DFT results

CoPd5 (space group Cmmm) | EAM (force field) | arithmetic mean of the Voigt and Reuss shear moduli: 57.96 GPa | Young's modulus (Voigt–Reuss–Hill average): 158.8 GPa | polycrystalline Poisson's ratio ν (Hill average): 0.369 | vL (polycrystal): 4.931 km/s | transverse acoustic velocity vT in polycrystalline form: 2.244 km/s | Debye temperature ΘD from the average sound velocity: 310.9 K